DFT results

the gas-phase bond fission of SiH<sub>2</sub>(NCO) yielding SiH(NCO) + H was studied in B2GP-PLYP-D3(BJ)//ωB97X-D3(BJ) (remark: not checked against measurements), where its BDE(0 K) equals 2.54 eV. the gas-phase bond fission of MoO<sub>2</sub> yielding MoO + O was studied in ωB97M-V//ωB97X-D3(BJ) (remark: not checked against measurements), where its BDE(0 K) equals 6.25 eV. the gas-phase bond fission of TiF<sub>2</sub>(OH)<sub>2</sub> yielding TiF(OH)<sub>2</sub> + F was studied in CCSD(T)//ωB97X-D3(BJ) (remark: not checked against measurements), where its BDE(0 K) equals 5.79 eV. the gas-phase dissociation Te(NH2)(NEtMe) → Te(NEtMe) + NH2 was studied in ωB97M-V//ωB97X-D3(BJ) (remark: not checked against measurements), where its BDE(0 K) equals 2.21 eV.